Crystal; System; Theory; Remark; Result
bare ruthenium (0001) substrate; "band of the C-H stretch of CH3 bonded to N (the higher in wavenumber of 2 such; 2 modes per cell) at the reacting site before the step NMe2* + H* → HNMe2 (earlier: HNMe2 dissociates at a bond to H), cell area 1.0 nm²"; GGA-PBEsol; not checked against measurements; per-cell infrared absorption intensity for light polarized normal to the surface 40 km/mol
gaseous Ge(CH2tBu)Cl3; name: trichloro(neopentyl)germane; ωB97X-D3(BJ); -; "Hirshfeld atomic charge of Ge 0.42 e; Hirshfeld charge on the neopentyl ligand 0.01 e; least positive Hirshfeld charge at a single Cl center -0.15 e; most positive Hirshfeld charge on a single Cl atom -0.13 e"
amorphous SiO2 with 4.1 Si-CH3 per nm²; etch step (*O)2Si(CH3)2 + HF(g) + HF(g) → (*O)2SiF(CH3) + CH4(g) + HF(g) (HF replacing CH3, with a second HF as the proton's relay), at the Si that starts bonded to O at 1.64, O at 1.65, C at 1.84 and C at 1.85 Å, whose 1.85 Å bond breaks, 1.45 nm² cell; RPBE//r2SCAN+rVV10; "not checked against measurements; a better way to the gas may need less; may include the release of crowding strain; one patch of a glass that a learned potential made; one site of one small amorphous model"; total desorption energy of the two gaseous products -0.19 eV
bare W(110); "reaction [C5H7O2]* + HfCp2Cl2 → Cl* + [C5H7O2]Hf(C5H5)2Cl* (HfCp2Cl2 = dichlorobis(cyclopentadienyl)hafnium) at a full inhibitor layer of acetylacetone (enol) (bound by Hacac → C5H7O2* + ½ H2; 2.7 per nm²), 1.48 nm² cell, gas at 10 Pa"; transition-state theory on r2SCAN+rVV10; "not checked against measurements; an unconfirmed saddle; with estimated vibrations"; "base-10 logarithm of the per-site net rate in s⁻¹ at 150 °C, assuming no competing reactions -22.3; base-10 logarithm of the per-site net rate in s⁻¹ at 250 °C, assuming no competing reactions -18.4; base-10 logarithm of the per-site net rate in s⁻¹ at 350 °C, assuming no competing reactions -15.8"